PBEsol predicts that the band of the antisymmetric Al-F stretch of F bonded to two Al (mixed with the motion of the slab's own bonds; one mode per cell) on amorphous Al2O3 with 7.2 F per nm² (1.1 nm² cell) (remark: not checked against measurements; one small patch, and a learned potential made the glass; less sure, as it couples to atoms that were held) has an IR band intensity per simulation cell (electric field along the surface normal) of 1.6 km/mol.
PBEsol gives the band of the wag of SiH2 bonded to two Si (one mode per cell) at the reacting site after the step Si2H6(g) → Si2H5* + H* (at two bonded surface atoms (bare Si and bare Si)) on otherwise H-covered Si(110) (1.3 nm² cell) (remark: not checked against measurements; the product may have lower forms; rough, from few k-points) an absolute IR intensity A per cell (E ∥ surface, both directions summed) of 260 km/mol.
r²SCAN+rVV10 predicts that the band of the torsion of CH3 bonded to N (mixed with the skeletal bend at Hf bonded to three N and O; 2 modes per cell) at the reacting site after the step O-H* + Hf(NMe2)4 → O-Hf(NMe2)3* + HNMe2 on 2×1-reconstructed (100) face of germanium with each row consisting of identically oriented OH–Ge–Ge–H dimers (A_cell = 1.3 nm²) (remark: not checked against measurements; this method's intensities are noisy on Si and Ge, and weak ones by twofold or more; the product may have lower forms) has an IR band intensity per simulation cell (electric field along the surface normal) of 2.5 km/mol.
PBEsol gives the band of the As-H stretch of AsH bonded to As and two Ga (4 modes per cell) on GaAs(100)-(2×2), ending in As dimers with one H each (A_cell = 1.3 nm²) (remark: not checked against measurements; rough, from few k-points) an absolute IR intensity A per cell (E ∥ surface, both directions summed) of 48 km/mol.